Computed values

According to r²SCAN, tetragonal GaZnZr4 (P4/mcc) has a shortest Ga–Ga distance of 2.60 Å, a shortest Zn–Zn distance of 2.60 Å and a shortest Zr–Ga bond length of 2.89 Å.